First-principles data

When an O atom (bonded to 2 In and 1 Zn at 2.00 to 2.20 Å) in amorphous InGaZnO4 (cooled at 3 K/ps) (defect-free, quenched sample 4) is calculated with r²SCAN with semicore states (remark: such values missed their lab check; a learned potential made the glass), the C_Q (e²qQ/h) of ¹⁷O is 5.96 MHz.